Simulation summary

When neutral V_Ta (site 3 of 3) in Hf2Ta3Mo3C8 (space group P1) (32-atom simulation cell) is calculated with BEEF-vdW (remark: doubtful: the cells may differ in a second way, such as a distortion that only some of them made, so their differences needn't come from the stated change), the density of electronic states g(E) within roughly 0.4 eV on either side of the Fermi level is 0.272 states/eV per atom.

We ran DFT-r2SCAN on As_Zn in tetragonal ZnV2O4 (sublattice concentration 1/4) (remark: not the ground state) and found that its density of electronic states g(E) within roughly 0.4 eV on either side of the Fermi level is 0.220 states/eV per atom, its near-EF spin polarization is 99.61 %, its total magnetic moment per cell is 17 μB and its largest local magnetic moment (spin contribution) is 1.805 μB.

When Ir_W in hP12-tungsten diboride (space group P63/mmc) (sublattice concentration 1/16) is calculated with r2SCAN+SOC, the density of electronic states g(E) within roughly 0.4 eV on either side of the Fermi level is 0.263 states/eV per atom.

When La_Sr in SrCa2Ga2 (space group I4/mmm) (sublattice concentration 1/5) is calculated with DFT-r2SCAN, the density of electronic states g(E) within roughly 0.4 eV on either side of the Fermi level is 0.811 states/eV per atom.

When a neutral In-on-Ba antisite in Ba2Ag4InSn3 (space group P-4m2) (30-atom cell) is calculated with DFT-HSE06, the density of electronic states g(E) within roughly 0.4 eV on either side of the Fermi level is 0.427 states/eV per atom.

We ran MS-PBEl on Ag_Hf in hafnium disilicide (space group C2/c) (sublattice concentration 1/10) and found that its density of electronic states g(E) within roughly 0.4 eV on either side of the Fermi level is 0.224 states/eV per atom.

When Mg_Ag in Ba5Ag (space group P4/mmm) (sublattice concentration 1/4) is calculated with r2SCAN+SOC, the density of electronic states g(E) within roughly 0.4 eV on either side of the Fermi level is 1.391 states/eV per atom.

We ran WC on Cd_Zn in Mg5AgZn2 (space group I4/mcm) (25% Cd-doped) and found that its density of electronic states g(E) within roughly 0.4 eV on either side of the Fermi level is 0.326 states/eV per atom.